Computed values

[GGA-PBE] HfTiCN (R3m): density of states N(E) averaged over approximately EF ± 0.2 eV = 0.311 states/eV per atom, average vF = 6.405 10⁵ m/s